Calculated properties

Task: estimate the DFT (PBEsol) result for In on Ta's site in rock-salt TaC (space group Fm-3m) (remark: not checked against measurements).
Answer: relaxation volume 4.1 Å³, slope of the formation energy with tensile biaxial strain in the (001) plane -146 meV/% and slope of the formation energy with tensile strain under uniaxial stress along [100] -63 meV/%